Calculated properties

## Cr3GaC (Cmcm)
r²SCAN results
g(E$_F$): 0.57 per eV per atom